Ca₃MgZn₄ (P4/mmm, #123) / DFT (r2SCAN) / ratio of absorption cross-section to particle volume for a small sphere suspended in water at wavelengths of 400 to 700 nm 26 μm²/μm³ / ratio of absorption cross-section to particle volume for a small sphere suspended in water at wavelengths of 700 to 1350 nm 4.0 μm²/μm³
Rh7B3 (P63mc) / DFT (r2SCAN) / ratio of absorption cross-section to particle volume for a small sphere suspended in water at wavelengths of 400 to 700 nm 15 μm²/μm³ / ratio of absorption cross-section to particle volume for a small sphere suspended in water at wavelengths of 700 to 1350 nm 3.3 μm²/μm³
MnNbTi (Imma, #74) / DFT (r2SCAN) / ratio of absorption cross-section to particle volume for a small sphere suspended in water at wavelengths of 400 to 700 nm 11 μm²/μm³ / ratio of absorption cross-section to particle volume for a small sphere suspended in water at wavelengths of 700 to 1350 nm 3.2 μm²/μm³
As₃HfLa₂Rh₄ (P-4m2, #115) / DFT (r2SCAN) / ratio of absorption cross-section to particle volume for a small sphere suspended in water at wavelengths of 400 to 700 nm 11 μm²/μm³ / ratio of absorption cross-section to particle volume for a small sphere suspended in water at wavelengths of 700 to 1350 nm 4.8 μm²/μm³
Ni₂Rh₂Zn₃ (C2/m, #12) / DFT (r2SCAN) / ratio of absorption cross-section to particle volume for a small sphere suspended in water at wavelengths of 400 to 700 nm 19 μm²/μm³ / ratio of absorption cross-section to particle volume for a small sphere suspended in water at wavelengths of 700 to 1350 nm 4.2 μm²/μm³
In₃Rh₄Y (P4/mmm, #123) / DFT (r2SCAN) / ratio of absorption cross-section to particle volume for a small sphere suspended in water at wavelengths of 400 to 700 nm 15 μm²/μm³ / ratio of absorption cross-section to particle volume for a small sphere suspended in water at wavelengths of 700 to 1350 nm 4.8 μm²/μm³
Cu₃Zn₅ (Cmmm, #65) / DFT (r2SCAN) / ratio of absorption cross-section to particle volume for a small sphere suspended in water at wavelengths of 400 to 700 nm 18 μm²/μm³ / ratio of absorption cross-section to particle volume for a small sphere suspended in water at wavelengths of 700 to 1350 nm 1.1 μm²/μm³
Ga₉Pt₂Yb₃ (Immm, #71) / DFT (r2SCAN) / ratio of absorption cross-section to particle volume for a small sphere suspended in water at wavelengths of 400 to 700 nm 12 μm²/μm³ / ratio of absorption cross-section to particle volume for a small sphere suspended in water at wavelengths of 700 to 1350 nm 3.9 μm²/μm³
AgAuBi (P4/nmm, #129) / DFT (r2SCAN) / ratio of absorption cross-section to particle volume for a small sphere suspended in water at wavelengths of 400 to 700 nm 16 μm²/μm³ / ratio of absorption cross-section to particle volume for a small sphere suspended in water at wavelengths of 700 to 1350 nm 2.3 μm²/μm³
Pd₂RhSc₄ (R-3m, #166) / DFT (r2SCAN) / ratio of absorption cross-section to particle volume for a small sphere suspended in water at wavelengths of 400 to 700 nm 23 μm²/μm³ / ratio of absorption cross-section to particle volume for a small sphere suspended in water at wavelengths of 700 to 1350 nm 6.6 μm²/μm³
SrCaMgAg (F-43m) / DFT (r2SCAN) / ratio of absorption cross-section to particle volume for a small sphere suspended in water at wavelengths of 400 to 700 nm 37 μm²/μm³ / ratio of absorption cross-section to particle volume for a small sphere suspended in water at wavelengths of 700 to 1350 nm 10 μm²/μm³
Al₉Ir₂La (I4₁/amd, #141) / DFT (r2SCAN) / ratio of absorption cross-section to particle volume for a small sphere suspended in water at wavelengths of 400 to 700 nm 12 μm²/μm³ / ratio of absorption cross-section to particle volume for a small sphere suspended in water at wavelengths of 700 to 1350 nm 4.3 μm²/μm³
CoPt₃Te₈ (C2/m, #12) / r²SCAN+rVV10 / ratio of absorption cross-section to particle volume for a small sphere suspended in water at wavelengths of 400 to 700 nm 14 μm²/μm³ / ratio of absorption cross-section to particle volume for a small sphere suspended in water at wavelengths of 700 to 1350 nm 3.8 μm²/μm³
CaNi5 (P6/mmm) / DFT (r2SCAN) / ratio of absorption cross-section to particle volume for a small sphere suspended in water at wavelengths of 400 to 700 nm 18 μm²/μm³ / ratio of absorption cross-section to particle volume for a small sphere suspended in water at wavelengths of 700 to 1350 nm 4.7 μm²/μm³
La₄Se₅Sr (I4/mmm, #139) / r²SCAN+rVV10 / ratio of absorption cross-section to particle volume for a small sphere suspended in water at wavelengths of 400 to 700 nm 24 μm²/μm³ / ratio of absorption cross-section to particle volume for a small sphere suspended in water at wavelengths of 700 to 1350 nm 27 μm²/μm³
AlRhTiZn (F-43m, #216) / DFT (r2SCAN) / ratio of absorption cross-section to particle volume for a small sphere suspended in water at wavelengths of 400 to 700 nm 13 μm²/μm³ / ratio of absorption cross-section to particle volume for a small sphere suspended in water at wavelengths of 700 to 1350 nm 1.8 μm²/μm³